We ran PET-OMat-S (machine-learned potential) on InAlS₂ (indium aluminum sulfide) (space group I4/mcm) and found that its isotropic shear modulus μ (Hill approximation) is 22.40 GPa, its Young's modulus (Voigt–Reuss–Hill average) is 54.20 GPa, its elastic stiffness coefficient c11 is 58.24 GPa, its elastic stiffness coefficient c12 is 17.37 GPa, its elastic stiffness coefficient c13 is 6.34 GPa and its elastic stiffness coefficient c33 is 109.3 GPa. When Lu₄PAsBiSb (space group P2/m) is calculated with MACE-MPA-0 (machine-learned potential), the isotropic shear modulus μ (Hill approximation) is 39.86 GPa, the Young's modulus (Voigt–Reuss–Hill average) is 100.3 GPa, the Hill-averaged Poisson ratio is 0.258, the longitudinal sound velocity v_l (polycrystalline) is 3.616 km s⁻¹, the polycrystalline transverse sound velocity is 2.066 km s⁻¹ and the Debye temperature (elastic) is 233.0 K. We ran PET-OMAD-S (machine-learned potential) on Sn3GeSi2 (space group Imm2) and found that its isotropic shear modulus μ (Hill approximation) is 25.26 GPa, its Young's modulus (Voigt–Reuss–Hill average) is 65.65 GPa, its Hill-averaged Poisson ratio is 0.300, its Vickers hardness H_V from an empirical formula is 3.814 GPa, its longitudinal sound velocity v_l (polycrystalline) is 4.241 km s⁻¹ and its polycrystalline transverse sound velocity is 2.268 km s⁻¹. When RbLiCdF₆ (rubidium lithium cadmium fluoride) (space group P312) is calculated with DFT (PBEsol), the isotropic shear modulus μ (Hill approximation) is 8.21 GPa, the Young's modulus (Voigt–Reuss–Hill average) is 22.18 GPa, the elastic stiffness coefficient c11 is 37.63 GPa, the elastic stiffness coefficient c12 is 24.60 GPa, the elastic stiffness coefficient c13 is 16.62 GPa and the elastic stiffness coefficient c33 is 33.72 GPa. When Cs6OTe2 (space group P-3m1) is calculated with DFT (PBEsol), the isotropic shear modulus μ (Hill approximation) is 7.46 GPa, the Young's modulus (Voigt–Reuss–Hill average) is 19.06 GPa, the elastic stiffness coefficient c11 is 28.20 GPa, the elastic stiffness coefficient c12 is 8.51 GPa and the elastic stiffness coefficient c13 is 8.31 GPa. When the Ti-W-Cu compound TiWCu (space group P4/nmm) is calculated with PET-MAD-S 1.6 (machine-learned potential), the isotropic shear modulus μ (Hill approximation) is 82.69 GPa, the Young's modulus (Voigt–Reuss–Hill average) is 213.2 GPa, the elastic stiffness coefficient c11 is 256.9 GPa, the elastic stiffness coefficient c12 is 140.3 GPa, the elastic stiffness coefficient c13 is 111.0 GPa and the elastic stiffness coefficient c33 is 279.4 GPa. We ran PET-MAD-S 1.6 (machine-learned potential) on Ag₂ZnSnSe₃S (space group Cm) and found that its isotropic shear modulus μ (Hill approximation) is 15.42 GPa, its Young's modulus (Voigt–Reuss–Hill average) is 42.03 GPa, its Hill-averaged Poisson ratio is 0.363, its longitudinal sound velocity v_l (polycrystalline) is 3.624 km s⁻¹, its polycrystalline transverse sound velocity is 1.679 km s⁻¹ and its Debye temperature (elastic) is 191.6 K. When NbVPt3Zn (space group I4/mmm) is calculated with SevenNet-0 (machine-learned potential), the isotropic shear modulus μ (Hill approximation) is 41.15 GPa, the Young's modulus (Voigt–Reuss–Hill average) is 115.7 GPa, the highest zone-center phonon frequency of the computed cell is 184.2 cm⁻¹, the ΔH_mix relative to V₂Pt₃Zn (P4/mmm) and Nb₂Pt₃Zn (P4/mmm) is -0.128 meV atom⁻¹, the Hill-averaged Poisson ratio is 0.405 and the longitudinal sound velocity v_l (polycrystalline) is 4.264 km s⁻¹. When Ca₂AuO₂I (space group R3̄m) is calculated with PET-MAD-S 1.6 (machine-learned potential), the isotropic shear modulus μ (Hill approximation) is 23.77 GPa, the Young's modulus (Voigt–Reuss–Hill average) is 62.65 GPa, the elastic stiffness coefficient c11 is 99.56 GPa, the elastic stiffness coefficient c12 is 43.69 GPa, the elastic stiffness coefficient c13 is 30.81 GPa and the elastic stiffness coefficient c33 is 106.7 GPa. When the Pt-Cu compound Pt₅Cu₄ (space group I4/mmm) is calculated with MACE-MPA-0 (machine-learned potential), the isotropic shear modulus μ (Hill approximation) is 60.92 GPa, the Young's modulus (Voigt–Reuss–Hill average) is 165.4 GPa, the elastic stiffness coefficient c11 is 316.0 GPa, the elastic stiffness coefficient c12 is 114.2 GPa, the elastic stiffness coefficient c13 is 165.5 GPa and the elastic stiffness coefficient c33 is 225.5 GPa. We ran PET-OMAD-S (machine-learned potential) on CsInS2 (space group I-4m2) and found that its isotropic shear modulus μ (Hill approximation) is 18.41 GPa, its Young's modulus (Voigt–Reuss–Hill average) is 46.89 GPa, its elastic stiffness coefficient c11 is 72.98 GPa, its elastic stiffness coefficient c12 is 9.09 GPa, its elastic stiffness coefficient c13 is 22.53 GPa and its elastic stiffness coefficient c33 is 56.25 GPa. We ran DFT (PBEsol) on Zn₂PbSnS₄ (zinc lead tin sulfide) (space group P2/m) and found that its isotropic shear modulus μ (Hill approximation) is 23.90 GPa, its Young's modulus (Voigt–Reuss–Hill average) is 64.89 GPa, its highest zone-center phonon frequency of the computed cell is 273.7 cm⁻¹, its Hill-averaged Poisson ratio is 0.358, its longitudinal sound velocity v_l (polycrystalline) is 4.210 km s⁻¹ and its polycrystalline transverse sound velocity is 1.982 km s⁻¹. We ran DFT (PBEsol) on BeMg₃O₄ (beryllium magnesium oxide) (space group I4̄2m) and found that its isotropic shear modulus μ (Hill approximation) is 57.21 GPa, its Young's modulus (Voigt–Reuss–Hill average) is 150.8 GPa, its elastic stiffness coefficient c11 is 184.8 GPa, its elastic stiffness coefficient c12 is 115.0 GPa and its elastic stiffness coefficient c13 is 121.1 GPa. We ran SevenNet-0 (machine-learned potential) on CsLiPdF₆ (cesium lithium palladium fluoride) (space group P312) and found that its isotropic shear modulus μ (Hill approximation) is 9.78 GPa, its Young's modulus (Voigt–Reuss–Hill average) is 25.81 GPa, its elastic stiffness coefficient c11 is 38.72 GPa, its elastic stiffness coefficient c12 is 19.75 GPa, its elastic stiffness coefficient c13 is 15.56 GPa and its elastic stiffness coefficient c33 is 36.54 GPa. We ran PET-MAD-S 1.6+D3(BJ) (machine-learned potential) on Ga₆PAs₅ (space group P3m1) and found that its isotropic shear modulus μ (Hill approximation) is 42.60 GPa, its Young's modulus (Voigt–Reuss–Hill average) is 105.9 GPa, its elastic stiffness coefficient c11 is 131.0 GPa, its elastic stiffness coefficient c12 is 45.27 GPa, its elastic stiffness coefficient c13 is 27.65 GPa and its elastic stiffness coefficient c33 is 154.8 GPa. When CaScCu₂Si₂ (calcium scandium copper silicide) (space group P3̄m1) is calculated with SevenNet-0 (machine-learned potential), the isotropic shear modulus μ (Hill approximation) is 33.73 GPa, the Young's modulus (Voigt–Reuss–Hill average) is 87.97 GPa, the elastic stiffness coefficient c11 is 156.1 GPa, the elastic stiffness coefficient c12 is 64.73 GPa, the elastic stiffness coefficient c13 is 48.52 GPa and the elastic stiffness coefficient c33 is 81.29 GPa. We ran PET-OMAD-S (machine-learned potential) on Pb₃ZnTe₄ (lead zinc telluride) (space group C2/m) and found that its isotropic shear modulus μ (Hill approximation) is 15.87 GPa, its Young's modulus (Voigt–Reuss–Hill average) is 42.47 GPa, its Hill-averaged Poisson ratio is 0.338, its longitudinal sound velocity v_l (polycrystalline) is 2.812 km s⁻¹, its polycrystalline transverse sound velocity is 1.393 km s⁻¹ and its Debye temperature (elastic) is 149.2 K. When Mg₅S₂Se₂Te (space group R3m) is calculated with PET-MAD-S 1.6 (machine-learned potential), the isotropic shear modulus μ (Hill approximation) is 18.46 GPa, the Young's modulus (Voigt–Reuss–Hill average) is 49.08 GPa, the elastic stiffness coefficient c11 is 74.32 GPa, the elastic stiffness coefficient c12 is 38.57 GPa, the elastic stiffness coefficient c13 is 31.19 GPa and the elastic stiffness coefficient c33 is 81.57 GPa. When Rb3AuBr2 (space group Immm) is calculated with PET-OMAD-S (machine-learned potential), the isotropic shear modulus μ (Hill approximation) is 6.67 GPa, the Young's modulus (Voigt–Reuss–Hill average) is 16.99 GPa, the Hill-averaged Poisson ratio is 0.274, the longitudinal sound velocity v_l (polycrystalline) is 2.258 km s⁻¹, the polycrystalline transverse sound velocity is 1.260 km s⁻¹ and the Debye temperature (elastic) is 121.7 K. We ran DFT (PBEsol) on titanium(IV) nitride (space group C2/m) and found that its isotropic shear modulus μ (Hill approximation) is 141.1 GPa, its Young's modulus (Voigt–Reuss–Hill average) is 350.0 GPa, its Hill-averaged Poisson ratio is 0.240, its longitudinal sound velocity v_l (polycrystalline) is 9.539 km s⁻¹ and its polycrystalline transverse sound velocity is 5.578 km s⁻¹. When the Nb-Ag-In compound NbAgIn₂ (space group P4/mmm) is calculated with MACE-MPA-0 (machine-learned potential), the isotropic shear modulus μ (Hill approximation) is 42.43 GPa, the Young's modulus (Voigt–Reuss–Hill average) is 111.3 GPa, the elastic stiffness coefficient c11 is 125.1 GPa, the elastic stiffness coefficient c12 is 65.78 GPa, the elastic stiffness coefficient c13 is 94.25 GPa and the elastic stiffness coefficient c33 is 149.5 GPa. When In4Al2NP5 (space group Pm) is calculated with GFN1-xTB (tight binding), the isotropic shear modulus μ (Hill approximation) is 26.91 GPa, the Young's modulus (Voigt–Reuss–Hill average) is 71.40 GPa, the Hill-averaged Poisson ratio is 0.326, the Vickers hardness H_V from an empirical formula is 4.064 GPa, the longitudinal sound velocity v_l (polycrystalline) is 5.049 km s⁻¹ and the polycrystalline transverse sound velocity is 2.563 km s⁻¹. When YScCuAg (space group F-43m) is calculated with PET-OMat-S (machine-learned potential), the isotropic shear modulus μ (Hill approximation) is 20.78 GPa, the Young's modulus (Voigt–Reuss–Hill average) is 56.88 GPa, the elastic stiffness coefficient c11 is 94.10 GPa, the elastic stiffness coefficient c12 is 61.28 GPa, the elastic stiffness coefficient c44 is 24.33 GPa and the Hill-averaged Poisson ratio is 0.369. When Ca2AgGa (space group Fm-3m) is calculated with SevenNet-0 (machine-learned potential), the isotropic shear modulus μ (Hill approximation) is 17.55 GPa, the Young's modulus (Voigt–Reuss–Hill average) is 45.76 GPa, the elastic stiffness coefficient c11 is 59.26 GPa, the elastic stiffness coefficient c12 is 28.65 GPa, the elastic stiffness coefficient c44 is 19.23 GPa and the Hill-averaged Poisson ratio is 0.304. When the Ta-W-Mo-Cu compound Ta₄WMoCu₂ (space group Amm2) is calculated with PET-OMAD-S (machine-learned potential), the isotropic shear modulus μ (Hill approximation) is 75.48 GPa, the Young's modulus (Voigt–Reuss–Hill average) is 201.6 GPa, the Hill-averaged Poisson ratio is 0.335, the longitudinal sound velocity v_l (polycrystalline) is 4.505 km s⁻¹, the polycrystalline transverse sound velocity is 2.242 km s⁻¹ and the Debye temperature (elastic) is 299.6 K. We ran SevenNet-0 (machine-learned potential) on SrMgGa3 (space group I-4m2) and found that its isotropic shear modulus μ (Hill approximation) is 10.77 GPa, its Young's modulus (Voigt–Reuss–Hill average) is 29.63 GPa, its elastic stiffness coefficient c11 is 52.01 GPa, its elastic stiffness coefficient c12 is 29.06 GPa, its elastic stiffness coefficient c13 is 32.79 GPa and its elastic stiffness coefficient c33 is 65.70 GPa. We ran DFT (PBEsol) on Sn₃Ge₃S₄Te₂ (space group Cm) and found that its isotropic shear modulus μ (Hill approximation) is 21.08 GPa, its Young's modulus (Voigt–Reuss–Hill average) is 53.14 GPa, its highest zone-center phonon frequency of the computed cell is 234.7 cm⁻¹, its Hill-averaged Poisson ratio is 0.260, its longitudinal sound velocity v_l (polycrystalline) is 3.437 km s⁻¹ and its polycrystalline transverse sound velocity is 1.957 km s⁻¹. When Li₂ZnGeTe₄ (space group I4̄) is calculated with PET-OMat-S (machine-learned potential), the isotropic shear modulus μ (Hill approximation) is 13.01 GPa, the Young's modulus (Voigt–Reuss–Hill average) is 33.40 GPa, the elastic stiffness coefficient c11 is 36.78 GPa, the elastic stiffness coefficient c12 is 18.28 GPa, the elastic stiffness coefficient c13 is 20.72 GPa and the elastic stiffness coefficient c33 is 39.16 GPa. We ran SevenNet-0 (machine-learned potential) on Rh₃As₂ (rhodium arsenide) (space group P3̄m1) (remark: doubtful: the cell is unstable against strain in DFT) and found that its isotropic shear modulus μ (Hill approximation) is 22.97 GPa, its Young's modulus (Voigt–Reuss–Hill average) is 66.02 GPa, its elastic stiffness coefficient c11 is 226.6 GPa, its elastic stiffness coefficient c12 is 192.3 GPa, its elastic stiffness coefficient c13 is 145.9 GPa and its elastic stiffness coefficient c33 is 187.2 GPa. We ran SevenNet-l3i5 (machine-learned potential) on Ir6Zn3Al2Ga (space group Immm) and found that its isotropic shear modulus μ (Hill approximation) is 52.90 GPa, its Young's modulus (Voigt–Reuss–Hill average) is 146.2 GPa, its highest zone-center phonon frequency of the computed cell is 309.1 cm⁻¹, its ΔH_mix relative to Ir₂ZnGa (Fm3̄m) and Ir₂ZnAl (Fm3̄m) is -2.717 meV atom⁻¹, its Hill-averaged Poisson ratio is 0.382 and its longitudinal sound velocity v_l (polycrystalline) is 4.343 km s⁻¹. When Mn₃BiI₃ (manganese bismuth iodide) (space group Pm) is calculated with DFT (r2SCAN) (remark: not the ground state; doubtful: it relaxed to a cell whose proportions differ from the given one's by over 8%), the isotropic shear modulus μ (Hill approximation) is 5.82 GPa, the Young's modulus (Voigt–Reuss–Hill average) is 15.33 GPa, the maximum local spin moment is 4.641 μ_B, the Hill-averaged Poisson ratio is 0.316, the longitudinal sound velocity v_l (polycrystalline) is 2.170 km s⁻¹ and the polycrystalline transverse sound velocity is 1.125 km s⁻¹. We ran PET-OMat-S (machine-learned potential) on ZrPtGeSi (space group Pmn2₁) and found that its isotropic shear modulus μ (Hill approximation) is 35.95 GPa, its Young's modulus (Voigt–Reuss–Hill average) is 97.08 GPa, its Hill-averaged Poisson ratio is 0.350, its longitudinal sound velocity v_l (polycrystalline) is 4.111 km s⁻¹, its polycrystalline transverse sound velocity is 1.972 km s⁻¹ and its Debye temperature (elastic) is 254.9 K.